At the ωB97X-D3(BJ) level, the gas-phase protolysis Rh(EtCp)(CO)2 + HCl → RhCl(CO)2 + EtCpH (EtCpH: 1-ethylcyclopentadiene) shows a d(Rh-C) for the reacting bond of reactant 1 of 2.22 Å, a Rh–C Mayer bond order in the first reactant (reacting bond) of 1.67, a Hirshfeld charge of Rh in the first reactant of 0.21 e, an internuclear distance of the reacting H–Cl bond in the second reactant of 1.28 Å and a MBO(H–Cl) for the reacting bond in the second reactant of 0.99.

According to ωB97X-D3(BJ), the product complex of the gas-phase protolysis Rh(EtCp)(cod) + N2H4 → Rh(NH2NH)(cod) + EtCpH (singlet; EtCpH: 1-ethylcyclopentadiene, cod: 1,5-cyclooctadiene) has a d(Rh–C) for the bond broken by the reaction of 2.25 Å, a Mayer bond order (MBO) of the Rh–C bond cleaved during the reaction of 0.99, a d(H–N) for the bond broken by the reaction of 2.62 Å, a Mayer bond order (MBO) of the H–N bond cleaved during the reaction of 0.00, a Rh–N separation for the bond created by the reaction of 2.00 Å and a MBO(Rh–N) for the bond formed during the reaction of 1.11.

At the ωB97X-D3(BJ) level, the product complex of the gas-phase protolysis Rh(CH2CHCH2)3 + CH3SH → Rh(CH2CHCH2)2(CH3S) + CH3CHCH2 (singlet) shows a d(Rh–C) for the bond broken by the reaction of 2.25 Å, a Mayer bond order (MBO) of the Rh–C bond cleaved during the reaction of 0.94, a d(H–S) for the bond broken by the reaction of 3.81 Å, a Mayer bond order (MBO) of the H–S bond cleaved during the reaction of 0.00, a Rh–S separation for the bond created by the reaction of 2.37 Å and a MBO(Rh–S) for the bond formed during the reaction of 0.86.

According to ωB97X-D3(BJ), the gas-phase silylation Rh(CH2CHCH2)3 + Si2Cl6 → Rh(CH2CHCH2)2(SiCl3) + SiCl3CH2CHCH2 has a d(Rh-C) for the reacting bond of reactant 1 of 2.13 Å, a Rh–C Mayer bond order in the first reactant (reacting bond) of 1.77, a Hirshfeld charge of Rh in the first reactant of 0.39 e, a Si-Si bond length (reacting bond, second reactant) of 2.31 Å, a Mayer bond order of the reacting Si–Si bond in the second reactant of 0.90 and a Hirshfeld charge of the reacting Si atom in the second reactant of 0.24 e.